Computed values

Formula	Symmetry	Case	Theory	Result
AlGaN2	No. 156	-	GLLB-SC	m_h* (harmonic average over directions) 0.664 m₀
Pb3F5I	No. 36	+3.6% shear, axes [010] and [100]	GGA-PBEsol	m_h* (harmonic average over directions) 1.370 m₀; energy relative to the unstrained structure 0.295 meV/atom; shearing stress (τ) 0.177 GPa